Simulation summary

[r2SCAN meta-GGA] amorphous InGaZnO4, H atom (neighbours Zn at 1.71 Å (which has 4 O), In at 2.21 Å (5 O); nearest O at 2.57 and 2.63 Å) with the most spin in its sphere at interstitial H (charge 0; as H on metal; nearest metals Zn at 1.7 Å, In at 2.2 Å, Ga at 2.7 Å, Ga at 3.1 Å and Ga at 3.2 Å) (remark: a learned potential made the glass; the structure isn't a minimum in HSE06; this form is never the stable one in HSE06): isotropic part of the ¹H hyperfine tensor = 697 MHz, principal hyperfine parameter Aii of ¹H (smallest in magnitude) = 695 MHz, principal value of A(¹H) with the second-largest magnitude = 696 MHz, principal value of A(¹H) with the largest magnitude = 701 MHz
[HSE06 ΔSCF on r2SCAN+rVV10 geometries] amorphous SiO2 with 4.1 OH groups/nm², surface O atom (bonded to Si, and to Zr of the adsorbate; accepting an H bond from O; 0.2 Å below the adsorbate-free surface's top heavy atom) beside reacted ZrCp(NMe2)3 (turned into C11H24N3Zr (with H from the slab, on O)), at a coverage of 0.69/nm² (remark: its lab check passed, but had no case like this; one small patch, and a learned potential made the glass; the surface is metastable, as it has a lower form; other products may be lower): O 1s BE (vs. E_vac of the adsorbate-free surface, one-point calibration to experiment) = 536.16 eV, oxygen 1s core-electron binding energy shift (ΔCEBE) from the same level in the substrate = -2.01 eV
[r2SCAN+rVV10//rev-vdW-DF2] the reaction N2H4* → NH2NH* + H* on Ru(0001) precovered with 1.3 (Cp) per nm², 1.59 nm² cell (remark: the same calculation in rev-vdW-DF2 missed its lab check on clean surfaces' barriers): Ea from the adsorbed reactant = 0.93 eV, reverse activation barrier from the separately adsorbed products = 1.80 eV
[r2SCAN+rVV10] a free-standing (100) film of 8 cation layers cut from tetragonal (P42/nmc) HfO2, indexed on a 3.6 × 3.6 × 5.2 Å cell, with 1 × (O added as a peroxide) on each face per 37 Å² cell (remark: not checked against measurements; it may have no barrier to the lower form; only metastable; the k-mesh can miss a band edge): EA (bulk band edge, mean of both faces) = 1.90 eV